{"compound": "SiGe", "space_group": "Pmma", "system": "+0.5% biaxial strain in the (001) plane", "method": "PET-OMat-S (machine-learned potential)", "lowest zone-center optical phonon frequency (negative if imaginary) [cm-1]": 103.5}
{"compound": "As₂In₆P₃Sb", "space_group": "P3m1", "method": "MACE-MPA-0+D3(BJ) (machine-learned potential)", "lowest zone-center optical phonon frequency (negative if imaginary) [cm-1]": 24.07}
{"compound": "BaGaGeH", "space_group": "P3m1", "system": "+1.5% biaxial strain in the (11-20) plane", "method": "DFT-r2SCAN", "lowest zone-center optical phonon frequency (negative if imaginary) [cm-1]": 95.04}
{"compound": "SnGeSTe", "space_group": "R3m", "method": "rev-vdW-DF2", "lowest zone-center optical phonon frequency (negative if imaginary) [cm-1]": 62.64}
{"compound": "Sb2Te3", "space_group": "R-3m", "system": "+1.5% uniaxial strain along [11-20]", "method": "PET-OMat-S+D3(BJ) (machine-learned potential)", "lowest zone-center optical phonon frequency (negative if imaginary) [cm-1]": 50.16}
{"compound": "ZnCdO2", "space_group": "P4/mmm", "method": "DFT-PBEsol", "lowest zone-center optical phonon frequency (negative if imaginary) [cm-1]": -96.95}
{"compound": "phosphorus (P)", "system": "freestanding sheet", "method": "MS2", "lowest zone-center optical phonon frequency (negative if imaginary) [cm-1]": 148.9}
{"compound": "gallium niobate (GaNbO₄)", "space_group": "P2₁/c", "method": "SevenNet-l3i5 (machine-learned potential)", "lowest zone-center optical phonon frequency (negative if imaginary) [cm-1]": -176.1}
{"compound": "InGaSSe", "system": "sheet, -1.5% biaxial strain in its plane", "method": "PET-OMat-S+D3(BJ) (machine-learned potential)", "lowest zone-center optical phonon frequency (negative if imaginary) [cm-1]": 51.26}
{"compound": "IInO₃", "space_group": "P6₃", "method": "MACE-MPA-0 (machine-learned potential)", "lowest zone-center optical phonon frequency (negative if imaginary) [cm-1]": -389.2}
{"compound": "2H graphite (carbon)", "system": "+3% biaxial strain in the (0001) plane", "method": "rVV10", "remark": "doubtful", "lowest zone-center optical phonon frequency (negative if imaginary) [cm-1]": -47.38}
{"compound": "2H-germanium", "system": "+1.2% biaxial strain in the (0001) plane", "method": "PET-MAD-S 1.6 (machine-learned potential)", "lowest zone-center optical phonon frequency (negative if imaginary) [cm-1]": 60.53}